DFT results

* tetragonal CaY2O2 [I4/mmm, No. 139], (103) slab: r2SCAN+rVV10 surface energy σ 0.78 J/m^2
* tetragonal CuIn3Sb2Te2 [P-4m2, No. 115]: hybrid DFT (HSE06) calculated minimum direct band gap 0.56 eV, calculated band gap including spin-orbit coupling 0.31 eV
* monoclinic Sc8SnSi7O28 [Cm, No. 8]: r2SCAN0 ρ 3.63 g/cm^3, energy above the convex hull of competing phases 37 meV/atom
* tetragonal Rb2SiTe5 [I4/mcm, No. 140]: r2SCAN+rVV10 bulk modulus B 20 GPa